Simulation summary

compound, symmetry, case, functional, elastic strain energy [meV atom⁻¹], average in-plane stress (tensile positive) [GPa]
WMoO6, P4/n, biaxially strained by +1.5% in the (001) plane, TPSS, 1.245, 2.677
zuktamrurite (iron diphosphide), -, biaxially strained by +4.5% in the (001) plane, r²SCAN, 70.82, 18.33
TaW3Si8, Pmmm, "(001) biaxial strain, ε_∥ = +3%, ε_⊥ = 0", SevenNet-l3i5 (machine-learned potential), 35.76, 12.85
Ruddlesden-Popper strontium orthotitanate, -, biaxially strained by -1.5% in the (100) plane, PBEsol, 5.850, -4.811
antifluorite potassium telluride, -, "(110) biaxial strain, ε_∥ = +1%, ε_⊥ = 0", LDA, 1.018, 0.382
Ti5CN4, R-3m, -3% biaxial strain in the (11-20) plane, GFN1-xTB (tight binding), 22.15, -13.04
IrAl, P3m1, biaxially strained by -3% in the (0001) plane, MACE-MPA-0 (machine-learned potential), 29.96, -12.00
Ba3HfZr2O9, Cmmm, biaxially strained by -3% in the (001) plane, PET-OMAD-S (machine-learned potential), 31.54, -12.41